| formula | symmetry | method | result |
|---|---|---|---|
| Sc3Au2Sn | Cmmm | DFT (r2SCAN) | ρλ along the worst axis 16.5 ×10⁻¹⁶ Ω m² |
| SrAg3Ga9 | C2/m | DFT (r2SCAN) | ρλ along the worst axis 19.7 ×10⁻¹⁶ Ω m² |
| Sc4Mg3Sn | R-3m | DFT (r2SCAN) | ρλ along the worst axis 23.3 ×10⁻¹⁶ Ω m² |
| Sc2HfFe | Pnma | DFT (r2SCAN) | ρλ along the worst axis 44.5 ×10⁻¹⁶ Ω m² |
| ZrTi2Ni2Pd2As4 | Pm | DFT (r2SCAN) | ρλ along the worst axis 172 ×10⁻¹⁶ Ω m² |
| TlPa2Cl8 | P-1 | r²SCAN+rVV10 | ρλ along the worst axis 957 ×10⁻¹⁶ Ω m²; degree of spin polarization of the current 100 % |
| YbU(BO3)2 | R-3 | r²SCAN+U | ρλ along the worst axis 85.6 ×10⁻¹⁶ Ω m²; degree of spin polarization of the current 100 % |
| YRhGe3 | I4mm | DFT (r2SCAN) | ρλ along the worst axis 21.7 ×10⁻¹⁶ Ω m² |
| Sc6SnAs2Te3 | C2/m | DFT (r2SCAN) | ρλ along the worst axis 37.5 ×10⁻¹⁶ Ω m² |
| BaCa2Si6 | Immm | DFT (r2SCAN) | ρλ along the worst axis 63.0 ×10⁻¹⁶ Ω m² |
| Ti4Nb2C3Sb3 | C2/c | DFT (r2SCAN) | ρλ along the worst axis 21.8 ×10⁻¹⁶ Ω m² |
| AgZn3 | P-6m2 | DFT (r2SCAN) | ρλ along the worst axis 11.0 ×10⁻¹⁶ Ω m² |